Calculated properties

[r²SCAN+rVV10] GaEt3 adsorbed on amorphous SiO2 with 4.1 OH per nm², coverage 0.69 per nm², intact (remark: one small patch, and a learned potential made the glass; the surface is metastable, as it has a lower form): shortest Ga-O bond length between adsorbate and surface = 2.35 Å, largest Ga-C bond length change, adsorbed minus free molecule = 0.028 Å